DFT-r2SCAN gives MgAl2 (space group #227) an electronic density of states at the Fermi level N(EF) of 0.33 per eV per atom.
DFT-r2SCAN gives BaMgAgZn2 (space group #44) an electronic density of states at the Fermi level N(EF) of 0.58 per eV per atom.
DFT-r2SCAN gives Mg3Ag6Ga2 (space group #12) an electronic density of states at the Fermi level N(EF) of 0.24 per eV per atom.
DFT-r2SCAN gives PdAu3In2 (space group C2/m) an electronic density of states at the Fermi level N(EF) of 0.28 per eV per atom.